gaseous MnCp(CO)(SMe2), name: carbonyl(cyclopentadienyl)(dimethyl sulfide)manganese by r²SCAN-D4//ωB97X-D3(BJ) => quintet–triplet electronic energy gap (EQ − ET) 0.70 eV